First-principles data

crystal; system; method; remark; result
(110) boundary between ferroelectric domains with polarizations 180° apart in tetragonal BaTiO3; with a and b clamped to SrTiO3; r²SCAN+rVV10; not checked against measurements; "domain-wall energy 21.3 mJ/m²; activation energy per unit area for moving the entire domain wall one step 53.3 mJ/m²; ΔP across the domain wall 86.8 μC cm⁻²; normal expansion at the domain wall, δ⊥ 0 pm; largest Bloch-like polar displacement in the wall 0.000 Å"
(11-20)-oriented 180° domain wall in GaN with the wurtzite structure; the armchair inversion boundary, at +2% biaxial strain across the polar axis; LDA on r²SCAN+rVV10 geometries; not checked against measurements; "domain-wall energy 356.2 mJ/m²; activation energy per unit area for moving the entire domain wall one step 278.3 mJ/m²"
180° DW on (010) in o-HfO2 (Pca21); with the tetragonal pattern reversed and the polar layers in register, which is locally Pbca, at -2% biaxial strain across the polar axis; DFT-r2SCAN; "not checked against measurements; a lower form on the path isn't counted"; "domain-wall energy -69.7 mJ/m²; activation energy for concerted one-step motion of the full wall with oxygen crossing the cation plane 218.5 mJ/m²"
(11-20)-oriented 180° domain wall in MgS with the wurtzite structure; the armchair inversion boundary; r²SCAN+rVV10; not checked against measurements; "domain-wall energy 106.3 mJ/m²; activation energy per unit area for moving the entire domain wall one step 104.2 mJ/m²; activationless field for motion of the whole domain wall at 0 K 19 MV/cm; ΔP across the domain wall 109.3 μC cm⁻²"
the 180° domain wall on (10-10) in wurtzite Al0.667Ga0.333N; the zigzag inversion boundary IDB*, one random arrangement of 216 sites; PBEsol on r²SCAN+rVV10 geometries; not checked against measurements; "domain-wall energy 280 mJ/m²; average barrier to domain-wall displacement by one step with the wall constrained to stay planar 539 mJ/m²"
(31-40)-oriented 180° domain wall in AlN with the wurtzite structure; an IDB* with a kink every 3½ cells, whose step moves those kinks, at -2% biaxial strain across the polar axis; LDA on r²SCAN+rVV10 geometries; not checked against measurements; "domain-wall energy 327.4 mJ/m²; activation energy per unit area for moving the entire domain wall one step 177.3 mJ/m²"
(10-10)-oriented 180° domain wall in Al0.704Sc0.296N with the wurtzite structure; the zigzag inversion boundary IDB*, one random arrangement of 216 sites; PBEsol on r²SCAN+rVV10 geometries; not checked against measurements; "domain-wall energy 156 mJ/m²; average barrier to domain-wall displacement by one step with the wall constrained to stay planar 335 mJ/m²"
(21-30)-oriented 180° domain wall in BN with the wurtzite structure; an IDB* with a kink every 2½ cells, whose step moves those kinks, at +2% biaxial strain across the polar axis; HSE06 on r²SCAN+rVV10 geometries; not checked against measurements; "domain-wall energy 845.6 mJ/m²; activation energy per unit area for moving the entire domain wall one step 640.3 mJ/m²"
(11-20)-oriented 180° domain wall in CdS with the wurtzite structure; the armchair inversion boundary, at -3% biaxial strain across the polar axis; DFT-PBEsol; not checked against measurements; "domain-wall energy 149.5 mJ/m²; activation energy per unit area for moving the entire domain wall one step 137.1 mJ/m²; ΔP across the domain wall 119.2 μC cm⁻²"
180° DW on (110) in o-Zr0.75Hf0.25O2 (Pca21); with the tetragonal pattern kept and the polar layers in register, cations ordered with one Hf in each 12-atom cell; r²SCAN+rVV10; "not checked against measurements; the cell's two walls differ"; "domain-wall energy 314.2 mJ/m²; DW motion barrier for a uniform one-step displacement of the whole wall, O confined to its cation tetrahedron 52.9 mJ/m²; electric field at which the rigid-wall migration barrier vanishes at 0 K, with oxygen staying inside its cation tetrahedron 3.2 MV/cm"
180° DW on (010) in o-ZrO2 (Pca21); with the tetragonal pattern reversed and the polar layers in register, which is locally Pbca, strained across the polar axis by 0% along a and -1.5% along b; LDA on r²SCAN+rVV10 geometries; not checked against measurements; "domain-wall energy -43.2 mJ/m²; DW motion barrier for a uniform one-step displacement of the whole wall, O confined to its cation tetrahedron 465.3 mJ/m²"
(11-20)-oriented 180° domain wall in AgI with the wurtzite structure; the armchair inversion boundary, at -3% biaxial strain across the polar axis; DFT-PBEsol; "not checked against measurements; a lower form on the path isn't counted"; domain-wall energy -1.1 mJ/m²
(11-20)-oriented 180° domain wall in Al0.917Mg0.042Ti0.042N with the wurtzite structure; the armchair inversion boundary, one random arrangement of 240 sites; HSE06 on r²SCAN+rVV10 geometries; not checked against measurements; "domain-wall energy 268 mJ/m²; average barrier to domain-wall displacement by one step with the wall constrained to stay planar 286 mJ/m²"
(21-30)-oriented 180° domain wall in Zn0.833Mg0.167O with the wurtzite structure; an IDB* with a kink every 2½ cells, whose step moves those kinks, one random arrangement of 216 sites; LDA on r²SCAN+rVV10 geometries; not checked against measurements; domain-wall energy 206 mJ/m²
the 180° domain wall on (11-20) in wurtzite Al0.667Mg0.167Ti0.167N; the armchair inversion boundary, one random arrangement of 240 sites; r²SCAN on r²SCAN+rVV10 geometries; not checked against measurements; "domain-wall energy 243 mJ/m²; average barrier to domain-wall displacement by one step with the wall constrained to stay planar 162 mJ/m²"
(31-40)-oriented 180° domain wall in InN with the wurtzite structure; an IDB* with a kink every 3½ cells, whose step moves those kinks; r²SCAN+rVV10; "not checked against measurements; one structure has almost no gap"; "domain-wall energy 251 mJ/m²; activation energy per unit area for moving the entire domain wall one step 99.3 mJ/m²"